Computed values

With DFT-r2SCAN, we obtain for LiLaS<sub>2</sub> (R-3m) a mass per unit volume of 3.75 g/cc, a formation energy with respect to competing phases of 64 meV atom⁻¹ and an atomisation energy per atom of 4.94 eV per atom.
With DFT-r2SCAN, we obtain for Zr<sub>2</sub>Mn<sub>3</sub>Ni (R-3m) a mass per unit volume of 7.03 g/cc, a formation energy with respect to competing phases of 0 meV atom⁻¹, an atomisation energy per atom of 4.53 eV per atom and an electronic DOS g(E<sub>F</sub>) of 0.55 per eV per atom.
Calculations on Tl<sub>2</sub>Sr<sub>2</sub>CaCu<sub>2</sub>O<sub>8</sub> (I4/mmm) with DFT-r2SCAN yield a mass per unit volume of 7.06 g/cc, an atomisation energy per atom of 4.42 eV per atom and an electronic DOS g(E<sub>F</sub>) of 0.11 per eV per atom.
Calculations on YHfNbO<sub>6</sub> (Pc) with DFT-PBE yield a mass per unit volume of 6.87 g/cc and an atomisation energy per atom of 7.26 eV per atom.